Computed values

Calculations on monoclinic Ba2ZrO4 (P2_1/c) with DFT-r2SCAN yield a formation energy of -3.34 eV per atom.
Calculations on orthorhombic Ca2OSe (Cmcm) with DFT-r2SCAN yield a formation energy of -2.70 eV per atom.
With DFT-r2SCAN, we obtain for trigonal YIn3N4 (P3m1) a formation energy of -0.54 eV per atom.
With DFT-r2SCAN, we obtain for rhombohedral NbOF (R-3m) a formation energy of -2.58 eV per atom.
Calculations on tetragonal Sc5MgSi (P4/mmm) with DFT-r2SCAN yield a formation energy of -0.18 eV per atom.
Calculations on Gd2RuO5 (P42/m) with DFT-r2SCAN yield a formation energy of -2.76 eV per atom.
Calculations on Zn2FeScO5 (P63/mmc) with r²SCAN+U yield a formation energy of -2.30 eV per atom.
Calculations on monoclinic Y6O8(O2) (P2_1/m) with DFT-r2SCAN yield a formation energy of -3.59 eV per atom.
Calculations on tetragonal Ag5S3 (I4/m) (no spin) with r²SCAN+rVV10 yield a formation energy of -0.03 eV per atom.
With DFT-r2SCAN, we obtain for orthorhombic Cu2ZnO2 (Ibam) a formation energy of -0.81 eV per atom.
With r²SCAN+rVV10, we obtain for tetragonal boron trifluoride (P4_12_12) a formation energy of -3.01 eV per atom.
With r²SCAN+rVV10, we obtain for NiTiTe2 (Pmna) a formation energy of -0.67 eV per atom.
Calculations on orthorhombic ordered ZnSn0.5Si0.5N2 (Pmn2_1) with r²SCAN+rVV10 yield a formation energy of -0.57 eV per atom.
With DFT-r2SCAN, we obtain for Na3Mn2P3 (Imma) a formation energy of -0.58 eV per atom.
Calculations on rhombohedral NiMnN2 (R-3m) with DFT-r2SCAN yield a formation energy of -0.01 eV per atom.
With r²SCAN+rVV10, we obtain for triclinic Ir3BSb (P-1) a formation energy of -0.14 eV per atom.